## Sc2RuZn2 (space group I4/mmm, No. 139), (110) slab, 9.1 Å thick
DFT-HSE06 results
electron work function: 4.04 eV